Computed values

r²SCAN predicts that YRhZnGe2 (I-4m2) has an average partial charge on yttrium by Bader partitioning of 1.69 e, an average partial charge on rhodium by Bader partitioning of -0.79 e, an average partial charge on zinc by Bader partitioning of 0.31 e and an average partial charge on germanium by Bader partitioning of -0.61 e.